| compound | symmetry | system | theory | remark | result |
|---|---|---|---|---|---|
| Hf0.233Ta0.767C | Fm-3m | random alloy | DFT-r2SCAN | - | mixing energy -18.0 meV/atom; interaction parameter of mixing Ω_mix -0.201 eV per shared site; theoretical density 14.04 g cm⁻³; excess volume over the linear Vegard interpolation between end members -0.3 % |
| YTi0.25Mn0.75O3 | Pnma, orthorhombic | chemically disordered alloy | r²SCAN+U | - | mixing energy -40.1 meV/atom; interaction parameter of mixing Ω_mix -1.069 eV per shared site; net spin magnetic moment per atom 0.65 Bohr magnetons per atom; theoretical density 5.48 g cm⁻³; excess volume over the linear Vegard interpolation between end members 0.8 % |
| LuNb0.1Ta0.9O4 | C2/c, monoclinic | chemically disordered alloy | DFT-r2SCAN | - | mixing energy 0.1 meV/atom; interaction parameter of mixing Ω_mix 0.006 eV per shared site; theoretical density 9.61 g cm⁻³; excess volume over the linear Vegard interpolation between end members 0.0 % |
| Ge0.625Pd0.375S | Fm-3m, cubic | chemically disordered alloy | r²SCAN+rVV10 | - | mixing energy 54.7 meV/atom; interaction parameter of mixing Ω_mix 0.467 eV per shared site; net spin magnetic moment per atom 0.00 Bohr magnetons per atom; theoretical density 5.67 g cm⁻³; excess volume over the linear Vegard interpolation between end members -9.5 % |
| B0.938Fe0.062As | F-43m | random alloy | DFT-r2SCAN | - | mixing energy 50.9 meV/atom; interaction parameter of mixing Ω_mix 1.738 eV per shared site; net spin magnetic moment per atom 0.00 Bohr magnetons per atom; theoretical density 5.25 g cm⁻³; excess volume over the linear Vegard interpolation between end members -0.5 % |
| (Bi0.9445In0.0555)2Se3 | R-3m, rhombohedral | chemically disordered alloy | r²SCAN+rVV10 | - | mixing energy 1.2 meV/atom; interaction parameter of mixing Ω_mix 0.060 eV per shared site; theoretical density 7.41 g cm⁻³; excess volume over the linear Vegard interpolation between end members 0.0 % |
| Ta0.5W0.5B | Cmcm | random alloy | DFT-r2SCAN | - | mixing energy -8.7 meV/atom; interaction parameter of mixing Ω_mix -0.069 eV per shared site; theoretical density 14.91 g cm⁻³; excess volume over the linear Vegard interpolation between end members -0.2 % |
| Ca2.5Sr1.5IrO6 | R-3c | random alloy | DFT-r2SCAN | - | mixing energy 2.1 meV/atom; interaction parameter of mixing Ω_mix 0.025 eV per shared site; net spin magnetic moment per atom 0.09 Bohr magnetons per atom; theoretical density 5.81 g cm⁻³; excess volume over the linear Vegard interpolation between end members 0.3 % |
| Co2Mn0.75Hf0.25Sn | Fm-3m, cubic | chemically disordered alloy | DFT-r2SCAN | - | mixing energy 16.8 meV/atom; interaction parameter of mixing Ω_mix 0.358 eV per shared site; net spin magnetic moment per atom 1.07 Bohr magnetons per atom; theoretical density 9.79 g cm⁻³; excess volume over the linear Vegard interpolation between end members 0.4 % |
| Te0.867S0.133 | P3121 | random alloy | r²SCAN+rVV10 | - | mixing energy 19.7 meV/atom; interaction parameter of mixing Ω_mix 0.170 eV per shared site; theoretical density 5.79 g cm⁻³; excess volume over the linear Vegard interpolation between end members 0.0 % |
| Ni0.625Co0.375O | Fm-3m, cubic | chemically disordered alloy | r²SCAN+U | - | mixing energy 4.1 meV/atom; interaction parameter of mixing Ω_mix 0.035 eV per shared site; theoretical density 6.64 g cm⁻³; excess volume over the linear Vegard interpolation between end members 0.1 % |
| CoFeMnAl | Fm-3m, cubic | chemically disordered alloy | DFT-r2SCAN | The cell didn't keep the structure that is given, since it was strained by 4%, so its values are those of a distorted form | mixing energy 22.8 meV/atom; interaction parameter of mixing Ω_mix 0.182 eV per shared site; net spin magnetic moment per atom 1.70 Bohr magnetons per atom; theoretical density 6.66 g cm⁻³; excess volume over the linear Vegard interpolation between end members 1.2 % |
| Ta2V0.5Fe0.5O6 | P4_2/mnm, tetragonal | chemically disordered alloy | r²SCAN+U | - | mixing energy 0.0 meV/atom; interaction parameter of mixing Ω_mix 0.002 eV per shared site; net spin magnetic moment per atom 0.00 Bohr magnetons per atom; theoretical density 8.12 g cm⁻³; excess volume over the linear Vegard interpolation between end members 0.0 % |
| Sn0.738S0.262O2 | P4_2/mnm, tetragonal | chemically disordered alloy | DFT-r2SCAN | The cell didn't keep the structure that is given, since its atoms lie 0.29 Å (rms) from their sites, so its values are those of a distorted form; Its mixing energy is beyond any such alloy's, so the calculation probably failed | mixing energy -163.3 meV/atom; interaction parameter of mixing Ω_mix -2.534 eV per shared site; theoretical density 5.71 g cm⁻³; excess volume over the linear Vegard interpolation between end members 6.9 % |
| Sc0.5V0.5N | Fm-3m, cubic | chemically disordered alloy | DFT-r2SCAN | - | mixing energy 28.2 meV/atom; interaction parameter of mixing Ω_mix 0.225 eV per shared site; net spin magnetic moment per atom 0.00 Bohr magnetons per atom; theoretical density 5.09 g cm⁻³; excess volume over the linear Vegard interpolation between end members 0.0 % |
| Ga0.5Sc0.5TaO4 | P2/c, monoclinic | chemically disordered alloy | DFT-r2SCAN | - | mixing energy 9.4 meV/atom; interaction parameter of mixing Ω_mix 0.227 eV per shared site; theoretical density 7.52 g cm⁻³; excess volume over the linear Vegard interpolation between end members 0.1 % |
| Cu3As0.375Sb0.625Se4 | I-42m, tetragonal | chemically disordered alloy | DFT-r2SCAN | - | mixing energy 1.4 meV/atom; interaction parameter of mixing Ω_mix 0.047 eV per shared site; theoretical density 5.72 g cm⁻³; excess volume over the linear Vegard interpolation between end members 0.0 % |
| Gd3Bi0.5Sb0.5O3 | C2/m, monoclinic | chemically disordered alloy | DFT-r2SCAN | - | mixing energy 0.3 meV/atom; interaction parameter of mixing Ω_mix 0.009 eV per shared site; net spin magnetic moment per atom 0.00 Bohr magnetons per atom; theoretical density 8.35 g cm⁻³; excess volume over the linear Vegard interpolation between end members 0.0 % |
| Pb0.756Ca0.244Se | Fm-3m | random alloy | r²SCAN+rVV10 | - | mixing energy 11.8 meV/atom; interaction parameter of mixing Ω_mix 0.128 eV per shared site; theoretical density 7.20 g cm⁻³; excess volume over the linear Vegard interpolation between end members 0.6 % |
| SrV0.25Ge0.75O3 | Pm-3m, cubic | chemically disordered alloy | r²SCAN+U | - | mixing energy -7.1 meV/atom; interaction parameter of mixing Ω_mix -0.190 eV per shared site; net spin magnetic moment per atom 0.05 Bohr magnetons per atom; theoretical density 6.04 g cm⁻³; excess volume over the linear Vegard interpolation between end members 0.5 % |
| CoSnZr | I4/mcm, tetragonal | chemically disordered alloy | DFT-r2SCAN | - | mixing energy -182.3 meV/atom; interaction parameter of mixing Ω_mix -1.094 eV per shared site; theoretical density 8.19 g cm⁻³; excess volume over the linear Vegard interpolation between end members -1.1 % |
| Ge0.938Ag0.062S | Pnma, orthorhombic | chemically disordered alloy | r²SCAN+rVV10 | - | mixing energy 11.0 meV/atom; interaction parameter of mixing Ω_mix 0.376 eV per shared site; theoretical density 4.25 g cm⁻³; excess volume over the linear Vegard interpolation between end members 0.0 % |
| Y0.9In0.1TaO4 | P2/c, monoclinic | chemically disordered alloy | DFT-r2SCAN | - | mixing energy 7.9 meV/atom; interaction parameter of mixing Ω_mix 0.527 eV per shared site; theoretical density 7.56 g cm⁻³; excess volume over the linear Vegard interpolation between end members 0.5 % |
| InV0.5P0.5O4 | Cmcm, orthorhombic | chemically disordered alloy | DFT-r2SCAN | - | mixing energy 7.8 meV/atom; interaction parameter of mixing Ω_mix 0.188 eV per shared site; theoretical density 4.74 g cm⁻³; excess volume over the linear Vegard interpolation between end members -0.1 % |
| Mo0.381Cr0.619Si2 | P6222 | random alloy | DFT-r2SCAN | - | mixing energy 21.9 meV/atom; interaction parameter of mixing Ω_mix 0.279 eV per shared site; theoretical density 5.63 g cm⁻³; excess volume over the linear Vegard interpolation between end members 0.6 % |
| (V0.75Ti0.25)2O3 | C2/c, monoclinic | chemically disordered alloy | r²SCAN+U | - | mixing energy -27.0 meV/atom; interaction parameter of mixing Ω_mix -0.360 eV per shared site; net spin magnetic moment per atom 0.00 Bohr magnetons per atom; theoretical density 4.80 g cm⁻³; excess volume over the linear Vegard interpolation between end members -0.3 % |
| Co0.75Re0.25 | P6_3/mmc, hexagonal | chemically disordered alloy | DFT-r2SCAN | - | mixing energy 126.8 meV/atom; interaction parameter of mixing Ω_mix 0.676 eV per shared site; net spin magnetic moment per atom 1.12 Bohr magnetons per atom; theoretical density 12.92 g cm⁻³; excess volume over the linear Vegard interpolation between end members 0.9 % |
| V0.75Cr0.25B2 | P6/mmm, hexagonal | chemically disordered alloy | DFT-r2SCAN | - | mixing energy 7.5 meV/atom; interaction parameter of mixing Ω_mix 0.120 eV per shared site; theoretical density 5.18 g cm⁻³; excess volume over the linear Vegard interpolation between end members 0.2 % |
| MoSeTe | P63/mmc | random alloy | r²SCAN+rVV10 | - | mixing energy 14.8 meV/atom; interaction parameter of mixing Ω_mix 0.089 eV per shared site; theoretical density 7.16 g cm⁻³; excess volume over the linear Vegard interpolation between end members 1.4 % |
| Ti2GaC0.75N0.25 | P6_3/mmc, hexagonal | chemically disordered alloy | DFT-r2SCAN | - | mixing energy -12.0 meV/atom; interaction parameter of mixing Ω_mix -0.257 eV per shared site; theoretical density 5.50 g cm⁻³; excess volume over the linear Vegard interpolation between end members 0.0 % |
| Ru0.75Cr0.25Si | P2_13, cubic | chemically disordered alloy | DFT-r2SCAN | - | mixing energy -15.9 meV/atom; interaction parameter of mixing Ω_mix -0.169 eV per shared site; theoretical density 7.52 g cm⁻³; excess volume over the linear Vegard interpolation between end members 0.4 % |
| Ca3Ge0.762Sn0.238O | Pm-3m | random alloy | DFT-r2SCAN | - | mixing energy 2.1 meV/atom; interaction parameter of mixing Ω_mix 0.057 eV per shared site; theoretical density 3.45 g cm⁻³; excess volume over the linear Vegard interpolation between end members 0.0 % |